orthorhombic Ta$_3$HfO$_8$ in Pmmm, orthorhombic by HSE (remark: doubtful: it includes the strain energy of another functional's geometry) => energy difference ΔE with respect to the I4/mmm ordered configuration 1.247 meV atom⁻¹
monoclinic Co$_3$CuNi$_4$ in Cm, monoclinic by MACE-MPA-0 (machine-learned potential) => atomic volume 11.1 Å^3/atom
tetragonal FeRhPd$_2$ in P4/mmm, tetragonal, ↑↑↓ spin order by r²SCAN (remark: doubtful) => relative energy ΔE (FM start = 0) 143.1 meV per Fe atom
dimorphite (tetraarsenic trisulfide), pressurized to 1 GPa by rev-vdW-DF2 => calculated E$_g$ (direct) 1.503 eV
monoclinic YLuH$_2$O$_2$S$_2$ in Pm, monoclinic, ε$_{biax}$ = +2.4% in the (001) plane, all other strains zero by GGA-PBEsol => orientationally averaged effective hole mass (harmonic average) 1.013 m_0, optical transition energy (median) 6.337 eV, E(ε) − E(0) 8.699 meV atom⁻¹, average in-plane stress (tensile positive) 4.046 GPa
CdFe2O4 in Imma by GGA-PBEsol => G$_H$ 52.82 GPa, Hill-averaged Young's modulus 143.1 GPa, largest local spin magnetic moment μ$_{spin}$ 3.560 μB, Hill-averaged Poisson ratio 0.354, isotropic aggregate V$_P$ 6.227 km s⁻¹, polycrystalline shear wave velocity 2.959 km s⁻¹
Zr5Cd2C3 in R-3m by PET-MAD-S 1.6 (machine-learned potential) (remark: without LO-TO splitting) => highest-frequency Γ mode without LO–TO splitting 546 1/cm
trigonal Mg$_2$Y$_3$Al in P$\bar{3}$m1, trigonal by SevenNet-l3i5 (machine-learned potential) => frequency of the lowest Γ-point optical mode (negative values denote imaginary frequencies) 79.26 1/cm
hexagonal hafnium nitride (HfN) in P$\bar{6}$2m, hexagonal, under biaxial strain of -3% in the (0001) plane by r²SCAN => E(ε) − E(0) 38.17 meV atom⁻¹, average in-plane stress (tensile positive) -16.56 GPa
6R-tantalum disulfide, under biaxial strain of -4.5% in the (0001) plane by r2SCAN+D3(BJ) => density of states within about 0.2 eV of the Fermi energy 0.518 states/eV per atom, E(ε) − E(0) 68.71 meV atom⁻¹, average in-plane stress (tensile positive) -13.47 GPa
trigonal PbHgZn$_2$Se$_4$ in P3m1, trigonal by HSE => formation energy per atom -0.56 eV/atom
orthorhombic Na$_4$Cr$_2$O$_5$ in Fddd, orthorhombic by PBE+U => lattice parameter a 5.930 Å, unit-cell parameter b 9.285 Å, cell length c 20.24 Å